InMg2CuSe4 (Pmn21, No. 31), temperature: 300
functional: r²SCAN
largest principal value of the r2SCAN BTE lattice thermal conductivity tensor at 300 K: 5.53 W m-1 K-1
directionally averaged lattice thermal conductivity κl at 300 K for a monoisotopic composition (Peierls–Boltzmann equation, r2SCAN): 5.27 W m-1 K-1
four-phonon contribution to the total scattering rate of heat-carrying phonons at 300 K (BTE, r2SCAN): 19.0 %
r2SCAN BTE mean free path Λ50 at 50% thermal conductivity accumulation at 300 K: 93.4 nm
κL along a at 300 K (BTE, r2SCAN): 5.53 W m-1 K-1
r2SCAN lattice thermal conductivity κL in the b direction at 300 K from the phonon Boltzmann equation: 4.60 W m-1 K-1

Ru2TaY (P4/mmm, No. 123)
functional: r²SCAN
volume per atom: 17.6 Å3/atom

NaBa2O (Cmme)
functional: r²SCAN with the coupling to phonons
γ (r2SCAN, with SOC correction if any): 5.20 mJ/(mol K²)

vanadium monoboride (Pnma, No. 62), spin-orbit: if heavy
functional: phonons alone in r²SCAN, at 300 K
intrinsic (phonon-limited) resistivity ρe-ph at T = 300 K (r²SCAN plus SOC correction, if any): 11.44 micro-ohm cm
electron MFP at 300 K (r²SCAN, incl. SOC correction if any): 16.2 nm

Ta2RuO7F(010) surface (Cmmm, No. 65)
functional: r²SCAN
surface energy γ: 0.95 J m-2

Sc6Ni16Ge7 (Fm-3m)
functional: r²SCAN
volume per atom: 13.3 Å3/atom

Ni7Ge3 (C2/m)
functional: r²SCAN
mass density: 9.22 g cm⁻³
ΔE vs. competing phases: 39 meV atom⁻¹
atomization energy per atom: 4.62 eV/atom
N(EF): 0.49 per eV per atom

Ag2Cu2TiS4 (I-42m), no spin
functional: r²SCAN+rVV10
volume per atom: 19.5 Å3/atom

HgAg2SiTe4 (I-4, No. 82)
functional: r²SCAN+rVV10
ΔEf: -0.10 eV/atom

PdScSi(101) surface (Pnma, No. 62)
functional: r²SCAN
work function φ: 3.45 eV

Cu2Ac3Ge4 (C2/m, No. 12)
functional: r²SCAN
calculated bandgap energy: 0.00 eV

Cu2PtSc (Pmmn, No. 59)
functional: r²SCAN
ρph(300 K) along the best-conducting direction (r2SCAN): 14.02 micro-ohm cm
resistivity ratio of the least conductive to the most conductive direction at the r2SCAN level: 1.64
phonon-limited resistivity at 77 K from the Ziman formula (r2SCAN): 2.81 micro-ohm cm
phonon-limited (1/ρ)(dρ/dT) at T = 300 K from r2SCAN: 0.358 % per K
Drude relaxation time at 300 K (r2SCAN): 13.9 fs
intraband plasma energy at the r2SCAN level: 4.67 eV